Calculated properties

Formula, Case, Method, Result
isolated Cu⁰–Rh⁰ atom pair, lowest electronic state found, scalar-relativistic r2SCAN, energy of the second-lowest electron configuration found relative to the lowest at r = 0.3 Å 0.45 eV; energy of the second-lowest electron configuration found relative to the lowest at r = 0.4 Å 0.19 eV; energy of the second-lowest electron configuration found relative to the lowest at r = 0.45 Å 0.50 eV; energy of the second-lowest electron configuration found relative to the lowest at r = 0.6 Å 0.66 eV; energy of the second-lowest electron configuration found relative to the lowest at r = 0.7 Å 0.62 eV; energy of the second-lowest electron configuration found relative to the lowest at r = 0.8 Å 0.59 eV
an isolated pair of neutral Ge and Ag atoms, lowest electronic state found, scalar-relativistic r2SCAN, energy of the second-lowest electron configuration found relative to the lowest at r = 0.8 Å 0.76 eV; energy of the second-lowest electron configuration found relative to the lowest at r = 1 Å 0.70 eV; energy of the second-lowest electron configuration found relative to the lowest at r = 1.2 Å 0.89 eV; energy of the second-lowest electron configuration found relative to the lowest at r = 1.3 Å 0.52 eV; energy of the second-lowest electron configuration found relative to the lowest at r = 1.4 Å 0.23 eV; energy of the second-lowest electron configuration found relative to the lowest at r = 1.6 Å 0.17 eV